r2SCAN gives monoclinic V2O in P2_1/c a formation energy of -1.40 eV per atom. When V2O (phase not stated) is measured, the formation enthalpy is -456 kJ/mol. r2SCAN gives orthorhombic MnNb2Zr3Ge3 in Immm a formation energy of -0.71 eV per atom. r2SCAN+rVV10 gives monoclinic VTiGaBi2O9 in Cm a formation energy of -2.18 eV per atom. r2SCAN+rVV10 predicts that triclinic Be2HfMg3B26 in P-1 has a formation energy of -0.12 eV per atom. r2SCAN gives CaLuYO4 in Pnma a formation energy of -3.64 eV per atom. r2SCAN gives tetragonal SnNi2Zr2 in P4_2/mnm a formation energy of -0.60 eV per atom. r2SCAN predicts that tetragonal Zr3MgN4 in I4/mmm has a formation energy of -1.81 eV per atom. r2SCAN+rVV10 gives trechmannite (AgAsS2) a formation energy of -0.18 eV per atom.